CuTi2Sb3 (P-4m2), +3.6% shear strain between [100] and [001]
functional: HSE06 hybrid DFT
calculated band gap Eg: 0.00 eV